Ni10Si3O16 in R-3m, compare: mixture
functional: BEEF-vdW
formation energy in BEEF-vdW: -1.311 eV per atom
spread of the formation energy over BEEF-vdW's ensemble: 0.220 eV per atom
spread of the energy above the mixture of its competing phases: 15 meV per atom
share of the ensemble in which it lies below the mixture of its competing phases: 6 %

hexagonal InPtK<sub>3</sub> in #187, compare: mixture
functional: BEEF-vdW
formation energy in BEEF-vdW: -0.206 eV per atom
spread of the formation energy over BEEF-vdW's ensemble: 0.135 eV per atom
spread of the energy above the mixture of its competing phases: 50 meV per atom
share of the ensemble in which it lies below the mixture of its competing phases: 48 %

rhombohedral Si<sub>13</sub>C<sub>12</sub>N in #146, compare: mixture
functional: BEEF-vdW
formation energy in BEEF-vdW: -0.228 eV per atom
spread of the formation energy over BEEF-vdW's ensemble: 0.103 eV per atom
spread of the energy above the mixture of its competing phases: 17 meV per atom
share of the ensemble in which it lies below the mixture of its competing phases: 0.00 %

orthorhombic V<sub>2</sub>LaB<sub>6</sub> in #71, compare: mixture
functional: BEEF-vdW
formation energy in BEEF-vdW: -0.646 eV per atom
spread of the formation energy over BEEF-vdW's ensemble: 0.080 eV per atom
spread of the energy above the mixture of its competing phases: 22 meV per atom
share of the ensemble in which it lies below the mixture of its competing phases: 2 %

orthorhombic NbCaO<sub>3</sub>, compare: mixture
functional: BEEF-vdW
formation energy in BEEF-vdW: -2.826 eV per atom
spread of the formation energy over BEEF-vdW's ensemble: 0.317 eV per atom
spread of the energy above the mixture of its competing phases: 36 meV per atom
share of the ensemble in which it lies below the mixture of its competing phases: 4 %

CeCo4B4-type Rh<sub>4</sub>YB<sub>4</sub>, compare: mixture
functional: BEEF-vdW
formation energy in BEEF-vdW: -0.567 eV per atom
spread of the formation energy over BEEF-vdW's ensemble: 0.087 eV per atom
spread of the energy above the mixture of its competing phases: 35 meV per atom
share of the ensemble in which it lies below the mixture of its competing phases: 44 %

orthorhombic ReCa<sub>2</sub>C<sub>2</sub> in #62, compare: mixture
functional: BEEF-vdW
formation energy in BEEF-vdW: -0.044 eV per atom
spread of the formation energy over BEEF-vdW's ensemble: 0.210 eV per atom
spread of the energy above the mixture of its competing phases: 101 meV per atom
share of the ensemble in which it lies below the mixture of its competing phases: 17 %

WReB in P4/mbm, compare: mixture
functional: BEEF-vdW
formation energy in BEEF-vdW: -0.238 eV per atom
spread of the formation energy over BEEF-vdW's ensemble: 0.100 eV per atom
spread of the energy above the mixture of its competing phases: 9 meV per atom
share of the ensemble in which it lies below the mixture of its competing phases: 0.00 %